DFT results

According to DFT (r2SCAN), TaGa3 (space group I4/mmm) has a bulk modulus B0 of 143 GPa.
At the G₀W₀@r²SCAN level, GaIn3N4 (space group Cm) shows a hole Fermi-surface complexity factor from one-shot GW of 1.4, a G₀W₀ quasiparticle hole mass in the direction of smallest mass of 0.58 mₑ, a maximum directional hole effective mass (G₀W₀) of 2.06 mₑ, an assured hole Fermi-surface complexity factor Nv*K* at the G₀W₀ level of 1.4 and an assured m*_DOS,h (G₀W₀) of 1.34 mₑ.
At the r²SCAN+U level, V2TiO4 (space group P-1) shows a magnetization M of 0.00 μB per atom.
At the Meep, on r²SCAN+rVV10 level, ZnCa3O (space group Pm-3m) shows a wire-grid polarizer extinction ratio at 193 nm of 7.9 dB and a WGP transmission T (λ = 193 nm) of 21 %.